Computed values

* RbMgAcCl6 in P-31c: r²SCAN+rVV10 volume 32.5 Å³/atom
* Sr3Ni6Sb4P2 in Immm: DFT-r2SCAN volume 19.3 Å³/atom
* C<sub>10</sub>H<sub>10</sub>Br<sub>2</sub>O<sub>6</sub> in Cc, #9: r²SCAN+rVV10 volume 10.8 Å³/atom
* Sr<sub>2</sub>Au<sub>7</sub>In<sub>2</sub> in C2/m, #12: DFT-r2SCAN volume 22.9 Å³/atom
* BiMnSn<sub>2</sub>Te<sub>5</sub> in P2<sub>1</sub>, #4: r²SCAN+rVV10 volume 31.7 Å³/atom
* Ba<sub>2</sub>Pt<sub>3</sub>Ga<sub>5</sub> in Ibam, #72: DFT-r2SCAN volume 21.1 Å³/atom
* Sr<sub>2</sub>Rh<sub>3</sub>Ga in R-3m, #166: DFT-r2SCAN volume 19.1 Å³/atom
* SnN2Te2 in C2/m: r²SCAN+rVV10 volume 30.1 Å³/atom
* Y<sub>8</sub>CoIn<sub>3</sub> in P6<sub>3</sub>mc, #186: DFT-r2SCAN volume 27.5 Å³/atom
* CaYbNi4Ge2 in P-6m2: DFT-r2SCAN volume 17.0 Å³/atom
* Sr<sub>7</sub>Ge<sub>6</sub> in Pnma, #62: DFT-r2SCAN volume 30.4 Å³/atom
* C17H9Cl2NO3Pb in P-1: r²SCAN+rVV10 volume 11.2 Å³/atom
* Ce<sub>5</sub>Hf<sub>2</sub>O<sub>12</sub> in C2/m, #12: r²SCAN+U volume 15.2 Å³/atom
* Y<sub>2</sub>Mg<sub>3</sub>Cu in R-3m, #166: DFT-r2SCAN volume 23.3 Å³/atom
* YSc<sub>2</sub>SnC in P4/mmm, #123: DFT-r2SCAN volume 20.2 Å³/atom
* BaPd<sub>2</sub>Ge<sub>2</sub> in I4/mmm, #139: DFT-r2SCAN volume 22.3 Å³/atom